With r2SCAN, we obtain for Be on Al's site next to a vacancy of N in wurtzite AlN [P63mc] (charge 0) (remark: such values missed their lab check, which had only other elements) an initial-state chemical shift of the Al 2p binding energy with respect to the defect-free host, averaged over 3 atoms located 2.5 Å from the center of the defect of 0.47 eV, a ΔEB(Al 2p) w.r.t. perfect bulk (initial-state approx., 1 atom, 2.9 Å from defect center) of -0.02 eV, a ΔEB(Al 2p) w.r.t. perfect bulk (initial-state approx., 1 atom, 3.1 Å from defect center) of -0.04 eV, an initial-state chemical shift of the Al 2p binding energy with respect to the defect-free host, averaged over 2 atoms located 3.5 Å from the center of the defect of -0.09 eV and an initial-state chemical shift of the Al 2p binding energy with respect to the defect-free host, averaged over 2 atoms located 3.7 Å from the center of the defect of -0.08 eV.

Calculations on a sulfur dopant on an arsenic site in zincblende aluminium arsenide (charge +1) with r2SCAN (remark: such values missed their lab check, which had only other elements; one k-point can split like atoms by about 0.3 eV) yield an initial-state chemical shift of the Al 2p binding energy with respect to the defect-free host, averaged over 4 atoms located 2.5 Å from the center of the defect of 0.85 eV.